DFT results

DFT (r2SCAN) predicts that Sr<sub>2</sub>AgAuP<sub>2</sub> (space group P-6m2) has a real part ε<sub>1</sub> of the complex permittivity for 633 nm light of 15 and an imaginary part of the dielectric constant at a wavelength of 633 nm of 4.5.
r2SCAN shifted to the HSE06 gap predicts that Sr4Sb2O9 (space group P21/c) has a refractive index for 589 nm light polarised parallel to the b-axis of 1.91, an index of refraction at 589 nm for light polarized 45° from the c-axis of 1.91 and an index of refraction at 20° to the a-axis for a wavelength of 589 nm of 1.92.
DFT (r2SCAN) gives CaMgRh<sub>4</sub> (space group F-43m) a real part ε<sub>1</sub> of the complex permittivity for 633 nm light of -18 and an imaginary part of the dielectric constant at a wavelength of 633 nm of 19.
hybrid DFT (HSE06) gives Sr<sub>2</sub>AuF<sub>6</sub> (space group Cmce) a theoretical smallest direct gap of 3.12 eV and a theoretical fundamental gap including spin–orbit effects of 2.94 eV.
DFT (r2SCAN) gives Ta<sub>2</sub>MnCo (space group Fm-3m) a minimum tantalum–cobalt bond distance d<sub>min</sub> of 2.65 Å and a minimum tantalum–manganese bond distance d<sub>min</sub> of 2.65 Å.
DFT (r2SCAN) predicts that BaAgZnGe<sub>2</sub> (space group I-4m2) has an Im ε<sub>inter</sub> at ħω = 0.5 eV of 24, an Im ε<sub>inter</sub> at ħω = 0.75 eV of 16, an Im ε<sub>inter</sub> at ħω = 1 eV of 9.6, an Im ε<sub>inter</sub> at ħω = 1.25 eV of 16, an Im ε<sub>inter</sub> at ħω = 1.5 eV of 16 and an Im ε<sub>inter</sub> at ħω = 2 eV of 15.
DFT (r2SCAN) predicts that Hf<sub>2</sub>CuSi<sub>4</sub> (space group Cmcm) has a minimum copper–silicon bond distance d<sub>min</sub> of 2.38 Å, a distance between nearest silicon atoms of 2.41 Å and a minimum hafnium–silicon bond distance d<sub>min</sub> of 2.69 Å.
r2SCAN+U+rVV10 gives RbMoCl<sub>6</sub> (space group C2/c) an electron effective mass m* of 3.90 mₑ.